r2SCAN run on Mg15Cr [P-6m2] finished: largest local spin moment inside an integration sphere = 4.11 μB
r2SCAN run on La2MnIr3As4 [P-4m2] finished: largest local spin moment inside an integration sphere = 3.80 μB
r2SCAN run on TiVRu2 [Fm-3m, #225] finished: largest local spin moment inside an integration sphere = 0.67 μB
r²SCAN+rVV10 run on Cs2AgCmI6 [Fm-3m, #225] finished: largest local spin moment inside an integration sphere = 6.80 μB
r2SCAN run on VWPt14 [P4/mmm] finished: largest local spin moment inside an integration sphere = 1.41 μB
r²SCAN+U+rVV10 run on Tl3FeCl5 [I422, #97] finished: largest local spin moment inside an integration sphere = 3.49 μB, avg. spin splitting (VBM − 1 eV to VBM) = 0.010 eV, average spin splitting in the lowest 1 eV of unoccupied states = 0.008 eV, relative energy of the lowest-lying non-altermagnetic spin structure (lowest altermagnet taken as zero) = 0.3 meV per magnetic atom
r²SCAN+U run on K3CuCd2F9 [C2/m, #12] finished: largest local spin moment inside an integration sphere = 0.81 μB
r2SCAN run on MgMnSb [P4/nmm] finished: largest local spin moment inside an integration sphere = 3.73 μB
r2SCAN run on MgZr5Zn3 [P63/mcm, #193] finished: largest local spin moment inside an integration sphere = 0.57 μB, avg. spin splitting (VBM − 1 eV to VBM) = 0.034 eV, average spin splitting in the lowest 1 eV of unoccupied states = 0.034 eV, max. current spin polarization P_max = 0.0 %, relative energy of the lowest-lying non-altermagnetic spin structure (lowest altermagnet taken as zero) = 17 meV per magnetic atom
r2SCAN run on CoRhAl2 [P4/mmm, #123] finished: largest local spin moment inside an integration sphere = 0.63 μB
r2SCAN run on Ra4GdIr3O12 [R-3m] finished: largest local spin moment inside an integration sphere = 6.82 μB
r²SCAN+U run on Sr2NbVO6 [I4/m, #87] finished: largest local spin moment inside an integration sphere = 1.44 μB